compound & symmetry & system & theory & remark & mean electron effective mass [electron masses] \\
\hline
ScGa$_2$AlO$_6$ (scandium gallium aluminum oxide) & R3 & - & LAK & - & 0.40 \\
Hf2Se3S & Cm & - & PBE+D3(BJ) & doubtful & 0.43 \\
As$_2$FeAlO$_6$ & R3m & - & DFT (PBE) & - & 3.51 \\
Na$_5$Li$_3$F$_8$ (sodium lithium fluoride) & I4/mmm & - & DFT (PBEsol) & - & 0.62 \\
Mo$_2$S$_3$Te & Cm & 2D sheet, 2 layers & GLLB-SC & - & 0.50 \\
In$_3$Ga$_2$AlP$_6$ (indium gallium aluminum phosphide) & Pm & - & DFT (PBE) & - & 0.09 \\
Cs$_2$HF & R$\bar{3}$m & - & PBEsol+D3(BJ) & - & 0.53 \\
NaLi$_3$I$_4$ (sodium lithium iodide) & Pm$\bar{3}$m & - & rSCAN & - & 0.31 \\
Ga$_3$Al$_2$InN$_6$ (gallium aluminum indium nitride) & P31m & - & DFT (PBEsol) & - & 0.20 \\
Sb$_2$Se$_3$ & Pnma & 2D sheet, 2 layers & PBE+D3(BJ) & doubtful & 0.19 \\
K$_2$Mg$_2$SbAs & Imma & - & DFT (PBEsol) & - & 0.14 \\
Zn$_4$Te$_3$Se & P$\bar{4}$3m & - & DFT (PBEsol) & - & 0.09 \\